Compound	Symmetry	Case	Theory	Remark	Largest on-site spin moment [Bohr magnetons]
Co6SnTeSe	I4mm	spins ferromagnetic	PBEsol	doubtful	1.053
monoclinic ReOF4 (rhenium oxide tetrafluoride)	C2/c	-	rVV10	doubtful: two programs disagree under rVV10	0.430